## Ni at the Σ5 (210)/[001] symmetric tilt GB in body-centred cubic Mo, 1 solute atom per 0.89 nm²
r²SCAN results
remark: not checked against measurements
free-surface segregation energy from a substitutional site in bulk Mo (negative if bound) (solute at its most stable site on either fracture surface): -1.64 eV